Simulation summary

| Compound | System | Method | Remark | Result |
|---|---|---|---|---|
| surface obtained by adsorbing 0.8 HBr per nm² on bare a-HfO₂ | 1.20 nm^2 surface supercell | r²SCAN+rVV10 | one patch of a glass that a learned potential made | shift of the vacuum level from the unmodified surface (against the potential deep in the slab) 0.13 eV |
| wurtzite-structure ZnO with 50% of its cation sites occupied by Mg | (0001) film, 0% epitaxial strain, one Zn₂₄Mg₂₄O₄₈ SQS supercell | DFT-LDA | not checked against measurements | lattice constant a 3.215 Å; lattice constant c 5.092 Å |